Computed values

Compound, Symmetry, System, experiment, Theory, Remark, Result
cadmium(II) iodide, -, sheet, -, PBEsol+D3(BJ)+SOC, -, lowest optical phonon at the zone centre (negative if imaginary) 27.45 cm⁻¹
PbSiP₂, R3m, (0001)-plane biaxial strain: +1.6%, -, PBE+D3(BJ), -, volume 26 Å³ per atom
AlBN₂, Cm, (100)-plane biaxial strain: -1.6%, -, PBEsol, -, "energy relative to the unstrained cell 7.943 meV/atom; mean in-plane stress, positive in tension -8.657 GPa"
La3Si2N3O4, Immm, +2.25% biaxial strain in the (001) plane, -, vdW-DF-cx, -, volume 12 Å³ per atom
delafossite copper tantalum nitride, R3̄m, -, -, MACE-MPA-0+D3(BJ) (machine-learned potential), -, energy of formation -0.6 eV per atom
TiReS₄ (titanium rhenium sulfide), P6̄m2, -, -, rev-vdW-DF2, -, lattice constant a 3.284 Å; lattice constant c 11.74 Å; density 5.487 g/cm³; mean distance to the nearest neighbour 2.415 Å
intermetallic AgRu, Pmmn, -, -, PW91, -, density of states within about 0.4 eV of the Fermi level 0.987 states/eV per atom
strontium titanium oxide, R3m, -, "SrTiO3 (perovskite, Pm-3m): static permittivity 300 (298 K)", PBEsol, doubtful, static permittivity 372